DFT results

Crystal & System & Functional & Remark & Result \\
\hline
amorphous indium-gallium oxide (2:1 In:Ga) & O atom (bonded to 3 In and 1 Ga; 3.88 Å from the defect) at an O vacancy (charge +2; the missing O was bonded to 3 In and 1 Ga; nearest metals Ga at 2.1 Å, In at 2.4 Å, In at 2.6 Å, Ga at 3.2 Å and In at 3.3 Å) & r2SCAN meta-GGA & such values missed their lab check; a learned potential made the glass & ¹⁷O quadrupolar coupling constant C_Q -1.20 MHz; quadrupolar asymmetry parameter ηQ 0.37 \\
dissociation of adsorbed MoO2I2 into adsorbed MoO2I and I on Mo(321) & - & harmonic transition-state theory on RPBE//rev-vdW-DF2 & it probably has a faster way to split & log10 kf(200 °C) in s⁻¹ 11.2; log10 kf(300 °C) in s⁻¹ 11.4; log10 kf(400 °C) in s⁻¹ 11.6; log10 of the reverse rate constant in s⁻¹ at 300 °C, per site at unit coverages 9.5; log10 of the reactive sticking probability at 300 °C 0.0 \\
4H-carborundum & Ti_Si, 4H structure, k site of the Si sublattice, charge state 0, n_def = 1e20 cm⁻³, isotropic average & HSE06 (partly with r2SCAN force constants) + T-matrix and Boltzmann transport & the same calculation in r2SCAN missed its lab check; from a small supercell, whose images affect the defect strongly & κ_lat at 300 K with boundary scattering (L = 20 nm) 27.1 W m⁻¹ K⁻¹; κ_lat at 300 K with boundary scattering (L = 100 nm) 61.1 W m⁻¹ K⁻¹; κ_lat at 300 K with boundary scattering (L = 1000 nm) 120 W m⁻¹ K⁻¹ \\
a-InGaZnO4 obtained at a quenching rate of 270 K ps⁻¹ & O atom (bonded to 3 In and 1 Ga at 1.90 to 2.56 Å), quenched structure 2, no defects & LAK on r2SCAN geometries & such values missed their lab check; a learned potential made the glass & ¹⁷O quadrupolar coupling constant C_Q 3.44 MHz \\